## monoclinic In$_{5}$N$_{2}$As$_{3}$ [C2]
DFT (LDA) results
formation energy from the elements: -0.1 eV per atom

## PtNiSi4 [R-3m]
PET-OMat-S (machine-learned potential) results
bulk modulus B$_{0}$: 136 GPa

## monoclinic Nb$_{3}$PtSi$_{4}$ [Pm]
DFT (PBEsol) results
ρ: 8.078 g/cc
nearest-neighbor distance averaged over all atoms: 2.478 Å
unit cell dimension a: 5.095 Å
b lattice parameter: 3.784 Å
c lattice constant: 6.297 Å
angle between the a and c axes of the conventional cell: 97.08 deg

## trigonal Se [P3$_{2}$21]
DFT (r2SCAN) results
remark: without LO-TO splitting
highest optical phonon frequency at Γ: 245 1/cm
lab value: highest zone-centre phonon 237 cm⁻¹ (trigonal, A1 Raman)